compound & space group & system & theory & remark & result \\
\hline
cubic diamond (C) & - & -3% strain applied along the [001] axis & MACE-MPA-0 (machine-learned potential) & - & elastic strain energy 11.52 meV per atom; uniaxial stress σ (positive in tension) -21.95 GPa \\
RuFeBr6 & - & sheet, ε_biax = -0.8% in plane & PBE & doubtful & workfunction 5.68 eV \\
GeSnO4 & P-3m1 & at 2 GPa & PBE & - & cell parameter a 5.840 Å; lattice parameter c 9.949 Å; mass per unit volume 2.885 g/cm^3; mean distance to the closest neighbouring atom 1.799 Å \\
SiGe & P3m1 & - & PET-OMat-S (machine-learned potential) & - & mean atomic volume 22.0 Å³/atom \\